Computed values

noncrystalline SiO<sub>2</sub> with a surface Si-CH<sub>3</sub> concentration of 4.1 per nm², tricarbonyl(trimethylenemethane)ruthenium adsorbed, surface cell area 1.45 nm² | optB88-vdW//r2SCAN+rVV10 (remark: not checked against measurements; one patch of a glass that a learned potential made; the slab may have a lower form) | molecular E<sub>ads</sub>, negative for exothermic adsorption -0.71 eV
H<sub>2</sub>* + Cl* → HCl* + H* on the mixed aluminum–nickel-terminated (110) surface of NiAl | optB88-vdW//rev-vdW-DF2 (remark: the same calculation in rev-vdW-DF2 missed its lab check; DFT didn't follow the whole path) | activation barrier with respect to the separately adsorbed reactants 0.93 eV
atomic H coadsorbed with 5.6 preadsorbed CO per nm² on Ir(111), supercell area of 1.61 nm² | RPBE//rev-vdW-DF2 (remark: the same calculation in rev-vdW-DF2 missed its lab check on clean surfaces) | formation energy relative to H<sub>2</sub>(g) -0.30 eV
isolated neutral Ti–As atom pair, lowest-energy electronic solution found, classical scattering integral over the repulsive part of the pair potential, energy as E<sub>CM</sub> | scalar-relativistic PBE0 (remark: not checked against measurements) | elastic momentum-transfer cross section Q<sub>m</sub> at 100 eV 3.80 Å² | elastic momentum-transfer cross section Q<sub>m</sub> at 300 eV 2.30 Å² | elastic momentum-transfer cross section Q<sub>m</sub> at 1000 eV 1.14 Å² | elastic momentum-transfer cross section Q<sub>m</sub> at 3000 eV 0.576 Å²
the reaction Ni(acac)2(g) + 4 SiH2I2(g) → NiSi2(s) + 2 CH3C(O)CHCCH2(g) + 2 SiI2(g) + H2(g) + 2 H2O(g) + 4 HI(g), acac: acetylacetonate | RPBE//rev-vdW-DF2 (remark: this method missed its lab check, putting depositions too far uphill) | reaction energy (electronic) 6.55 eV | Gibbs free energy change at 200 °C for gaseous reactants and products each at 1 bar 1.80 eV | Gibbs free energy change at 300 °C for gaseous reactants and products each at 1 bar 0.89 eV | Gibbs free energy change at 400 °C for gaseous reactants and products each at 1 bar -0.02 eV
HfF<sub>4</sub> in amorphous form, reaction HfCl3* + F* → Hf vacancy + HfFCl3(g) at a top Hf atom (originally bonded to 6 F), 1.39 nm² supercell | ωB97M-V//r2SCAN+rVV10 (remark: not checked against measurements; a state may be metastable; one site of one small amorphous model) | E<sub>des</sub>(etch product) 2.78 eV
Cu3Al (Pmmn), Cu on Al's site paired with one Al vacancy, with the a axis shorter than b | RPBE (remark: the same calculation in r2SCAN missed its lab check on diffusion in compounds; its lowest form is Cu vacancy plus 2 × Cu on Al's site) | energy barrier for migration in the a direction, E<sub>m</sub> 0.80 eV | activation energy for diffusion along a (formation + migration), stoichiometric crystal at 300 °C 2.27 eV | migration barrier along the a axis relative to the lowest metastable state on the path 0.72 eV | transition-state energy for migration along the a axis, referenced to the unreconstructed defect 0.70 eV | migration energy along the b axis 0.80 eV | activation energy Q for diffusion ∥ b, defect formation energy plus migration barrier, stoichiometric compound at 300 °C 2.27 eV
amorphous Si3N4 with 4.3 NH2 and 4.3 NH per nm², reaction [C5H7O2]* + Ru(EtCp)2 → EtCp* + [C5H7O2]Ru(EtCp) (Ru(EtCp)2 = bis(ethylcyclopentadienyl)ruthenium) at a full inhibitor layer of acetylacetone (enol) (bound by Hacac + NH2* → C5H7O2* + NH3; 3.4 per nm²), 1.16 nm² cell, gas at 10 Pa | transition-state theory on HSE06-D3(BJ)//r2SCAN+rVV10 (remark: not checked against measurements; from a constrained structure, not a true saddle; its edge-sharing tetrahedra may be unusually reactive; one patch of a glass that a learned potential made; the slab has a lower form; with estimated vibrations) | log10 k<sub>fwd</sub> (k<sub>fwd</sub> in s⁻¹, adsorbed reactant) at 250 °C -66.2
monolayer SnTe in the SnS structure, uniform polarization reversal at fixed lattice, at the transition state | r2SCAN+rVV10 (remark: not checked against measurements) | shortest Sn–Te bond length for 5-coordinate Sn 2.89 angstrom | longest Sn-Te distance for 5-coordinate Sn 3.34 angstrom
(-111) surface of hydroxylated monoclinic HfO<sub>2</sub>, 2.3 bridging and 2.3 terminal OH/nm², etch step *Hf + *OH + HCl(g) → *Hf-Cl + H2O(g) (HCl turning OH into H2O), 1.31 nm² supercell | r2SCAN+rVV10 (remark: not checked against measurements; a barrierless path may exist; a lower path may exist; other bonds change too) | backward barrier from the adsorbed product state 0.86 eV
W substituting for Mo adjacent to V_Te in free-standing monolayer 2H-MoTe<sub>2</sub> | r2SCAN+rVV10 (remark: a lower bound, as the guest's own compounds aren't counted; not checked against measurements) | E<sub>form</sub> of the neutral defect, Mo-rich, W reference: bcc bulk 2.88 eV | E<sub>form</sub> of the neutral defect, Te-rich, W reference: bcc bulk 2.55 eV
CH<sub>3</sub>* on Mo(110) at a CH<sub>3</sub> precoverage of 5.3 nm⁻², supercell area of 1.12 nm² | optB88-vdW//rev-vdW-DF2 (remark: the same calculation in rev-vdW-DF2 missed its lab check on clean surfaces) | binding energy to the surface (negative if bound) -1.95 eV | change in adsorption energy relative to the clean surface (positive = weaker binding) 0.63 eV
InGaZnO<sub>4</sub> (amorphous, low density, 5.53 g/cm³), O atom (of a hydroxyl; neighbours In at 2.13 Å (which has 6 O), In at 2.13 Å (5 O); H at 0.972 Å; 0.97 Å from the defect) at interstitial H (charge +1; as a hydroxyl; nearest metals In at 2.6 Å, In at 2.7 Å, Zn at 2.8 Å, Zn at 3.0 Å and In at 3.1 Å) | LAK on r2SCAN geometries (remark: such values missed their lab check; a learned potential made the glass) | electric quadrupole coupling constant C_Q of the O-17 nucleus -6.86 MHz | EFG asymmetry parameter η 0.74
amorphous indium gallium zinc oxide with an atomic ratio of In:Ga:Zn = 2:1:3, O atom (neighbours Ga at 1.80 Å (which has 4 O), In at 2.15 Å (5 O), In at 2.19 Å (5 O); 2.53 Å from the defect) at an O vacancy holding one H (charge +1; as H on metal; the missing O was bonded to 1 In, 2 Ga and 1 Zn; nearest metals Ga at 1.8 Å, Zn at 2.0 Å, Ga at 2.3 Å, In at 2.6 Å and In at 3.3 Å) | DFT (r2SCAN) (remark: not checked against measurements; a learned potential made the glass; without the cell's charged background, about 0.2 eV higher per unit of positive charge; with the core hole its sign may differ) | initial-state ΔBE(O 1s) vs. the O mean in the defect-free film -0.27 eV | O 1s BE shift (initial state only, same atom, defective minus pristine) 0.35 eV
gaseous Mo(C2H4)⁻, quartet, anion of: (ethylene)molybdenum | ωB97M-V//ωB97X-D3(BJ) (remark: a ground state's spin is unsure; spin-contaminated) | E<sub>el</sub>(S = 5/2) − E<sub>el</sub>(S = 3/2) 0.12 eV
gas-phase reaction Ru(chd)(CO)2 + SiF(OH)(OSiH3)2 → RuH(OSiF(OSiH3)2)(chd)(CO)2, second reactant: a molecular model of a silanol beside a fluoride; surface modeled: silica; chd: 1,3-cyclohexadiene | transition-state theory with Eckart tunneling on r2SCAN-D4//ωB97X-D3(BJ) (remark: not checked against measurements; part of the path wasn't followed, so the barrier may be higher) | decadic logarithm of the reaction rate constant in cm³ per molecule per second at 100 °C in the high-pressure limit -25.1 | decadic logarithm of the reaction rate constant in cm³ per molecule per second at 200 °C in the high-pressure limit -23.6 | decadic logarithm of the reaction rate constant in cm³ per molecule per second at 300 °C in the high-pressure limit -22.6 | decadic logarithm of the reaction rate constant in cm³ per molecule per second at 400 °C in the high-pressure limit -21.8